Calculated properties

SrBrCl [P4/nmm] by HSE06 -> theoretical minimum direct band gap 5.69 eV